DFT results

Within ωB97M-V//r2SCAN+rVV10, RuO₄ on Si(100)-(2×1) with each dimer atom capped by a single Cl (adsorbed without dissociation, 0.85/nm²) (remark: not checked against measurements; at best metastable, as a reacted form is lower in r2SCAN+rVV10; a bond of the surface opens) is found to have a ΔE_ads (negative means binding) of -3.22 eV.